First-principles data

* a-InGaZnO4 (cooling rate 270 K/ps), 13 O atoms (those within 4 Å of the defect) at an O vacancy (charge 0; the missing O was bonded to 2 In and 1 Ga; nearest metals In at 1.7 Å, In at 1.8 Å, Ga at 2.4 Å, Ga at 3.5 Å and In at 3.7 Å): r2SCAN meta-GGA (remark: not checked against measurements; a learned potential made the glass; includes a lasting rearrangement of the glass) mean initial-state O 1s binding-energy shift (relative to the same atoms without the defect) 0.19 eV